Computed values

formula & method & remark & result \\
\hline
antimony grain-boundary diffusion along the CSL Σ5 (210)[001] symmetric tilt boundary in face-centred cubic rhodium & r2SCAN & this method missed its lab check & energy of the substitutional Sb above the most stable state of Sb there 0.00 eV; energy of the pair of substitutional Sb and a vacancy on Rh sites above the most stable state of Sb there 0.50 eV; energy of the Sb interstitial or interstitialcy above the most stable state of Sb there 1.14 eV \\
Sb diffusion along the (10$\bar{1}$2)[1$\bar{2}$10] symmetric tilt grain boundary in hcp Ru & r2SCAN & this method missed its lab check & energy of the substitutional Sb above the most stable state of Sb there 0.00 eV; energy of the pair of substitutional Sb and a vacancy on Ru sites above the most stable state of Sb there 0.87 eV \\